DFT results

Calculations on the reaction Si-O + HBr → Si-Br + H-O of one molecule with one Si-O bond in amorphous SiO2 (at one 1.62 Å bond picked as typical, with the attacked Si bonded to 4 O, and the leaving O to 2 Si at an angle of 128° to the bond, before the molecule comes) with r2SCAN+rVV10 (remark: a learned potential made the glass) yield a Bader charge on Si at the site of attack of 3.27 e and a QTAIM charge of the leaving O atom of -1.63 e.
With r²SCAN, we obtain for an O atom (bonded to 2 In and 2 Zn; 2.83 Å from the defect) at an O vacancy holding two H (charge +2; as one H on metal and a hydroxyl; the missing O was bonded to 2 In and 1 Zn; nearest metals In at 2.1 Å, Zn at 2.1 Å, In at 2.2 Å, Ga at 2.9 Å and Zn at 3.4 Å) in a-InGaZnO$_{4}$ model prepared by cooling at 3 K/ps (remark: not checked against measurements; a learned potential made the glass; without the cell's charged background, about 0.2 eV higher per unit of positive charge; with the core hole its sign may differ) an initial-state O 1s binding energy relative to the average for oxygen in the defect-free film of 0.36 eV and an initial-state ΔBE(O 1s) vs. the same atom without the defect of 0.01 eV.